Calculated properties

When an Ag<sub>Mg</sub> center in tetragonal ordered Mg<sub>0.5</sub>Zn<sub>0.5</sub>O (P-4m2) (substitution level 1/8) is calculated with DFT (PBE), the net magnetic moment of the simulation cell (spin only) is 0.999 μB and the largest atomic spin magnetic moment is 0.301 μB.
When the (100) surface of Ge5Si (I-4m2) (6.1 Å film, hydrogen-capped) is calculated with PBE0@PBE, the theoretical E<sub>g</sub>^dir is 2.787 eV.
When the (110) surface of LuReNiAl (F-43m) (6.7 Å film) is calculated with DFT (PBE), the work function φ is 3.82 eV.
When a V<sub>N</sub> (q = 0) center in hexagonal ZrN (P6<sub>3</sub>/mmc) (supercell of 36 atoms, under zirconium-rich conditions) is calculated with r2SCAN meta-GGA, the formation energy is -0.16 eV.
We ran DFT (PBEsol) on brunogeierite (GeFe<sub>2</sub>O<sub>4</sub>) and found that its theoretical E<sub>g</sub> is 0.00 eV. When it is measured, the optical gap is 2.3 eV (spinel, single crystal, approximate, optical absorption edge).
When a C<sub>N</sub> center (site 4 of 6) in trigonal InAl<sub>2</sub>N<sub>3</sub> (P3m1) (substitution level 1/18) is calculated with DFT (PBEsol) (remark: doubtful: the moment doesn't fit the electron count, so bands are partly filled on this k-mesh), the net magnetic moment of the simulation cell (spin only) is 0.751 μB and the largest atomic spin magnetic moment is 0.190 μB.
We ran DFT (PBEsol) on the (100) facet of monoclinic Hf<sub>6</sub>CN<sub>5</sub> (C2/m) (13.5 Å thick film) and found that its γ<sub>surf</sub> is 1.56 J/m^2.
When monoclinic Be<sub>2</sub>CdZnTe<sub>4</sub> (Cm) is calculated with DFT (PBEsol), the conduction-band effective mass is 0.18 m_e.